Simulation summary

ZrCaSiGeO7 in P1 by DFT (PBEsol) → K0 137 GPa
La8GeP3Te4 in R-3m by r2SCAN meta-GGA → average DOS within approximately ±0.4 eV of the Fermi level 0.367 states/eV per atom